First-principles data

Crystal	Space group	Functional	Remark	Energy of mixing from RbCdF3 and KCdF3 in the Pm-3m structure [meV/atom]
ordered K₀.₅Rb₀.₅CdF₃	Fm-3m	WC	doubtful: it includes the strain energy of another functional's geometry	0.205